First-principles data

We ran r²SCAN + spin-orbit coupling on Fe3Co (space group R-3m, #166) and found that its magnetocrystalline anisotropy coefficient is -0.10 MJ/m³ and its magneto-crystalline anisotropy energy E_MCA is -0.0073 meV per magnetic atom. We ran DFT (r2SCAN) on CaRhIrAl2 (space group P4/nmm, #129) and found that its electric field gradient V_zz at Ir is -3.87 ×10²¹ V/m², its electric field gradient asymmetry η at the iridium nucleus is 0.00, its magnitude of e²qQ/h at the Ir site is 76.3 MHz and its Ir NQR frequency ν_NQR (highest line) is 38.2 MHz. When GaAlSbAs (space group R3m, #160) is calculated with r²SCAN+rVV10, the single-axis rms displacement u_rms (Ga, 298 K) is 0.103 Å, the single-axis rms displacement u_rms (Al, 298 K) is 0.108 Å, the single-axis rms displacement u_rms (Sb, 298 K) is 0.103 Å and the single-axis rms displacement u_rms (As, 298 K) is 0.095 Å. We ran r²SCAN+rVV10 on P4/nmm BiOCl(001) on Fd-3m MgRh2O4(100) and found that its work of separation W_sep is 0.40 J m-2 and its interface dipole is 0.13 eV. We ran r²SCAN with HSE06 band edges on an aluminum-on-titanium substitution (Al_Ti) in anatase (TiO2) (under the most favorable growth conditions for the defect) and found that its defect formation enthalpy with the Fermi energy at midgap is 0.93 eV. When hole transport in BiIn3S6 (space group P21/m, #11) is calculated with r²SCAN + spin-orbit coupling, the thermopower S with 1e+21 carriers/cm³ at 300 K is 49 μV/K. When ZnInGaTe2Se2 (space group C2, #5) is calculated with r²SCAN+rVV10, the single-axis rms displacement u_rms (Zn, 0 K) is 0.050 Å, the single-axis rms displacement u_rms (In, 0 K) is 0.042 Å, the single-axis rms displacement u_rms (Ga, 0 K) is 0.046 Å, the single-axis rms displacement u_rms (Te, 0 K) is 0.041 Å and the single-axis rms displacement u_rms (Se, 0 K) is 0.045 Å. We ran DFT (r2SCAN) on Ir-193 Mossbauer data on Y8IrAg2 (space group C2/m, #12) and found that its ΔE_Q(Ir) is -2.10 mm/s, its electric field gradient V_zz at Ir is -12.9 ×10²¹ V/m² and its electric field gradient asymmetry η at the iridium nucleus is 0.57.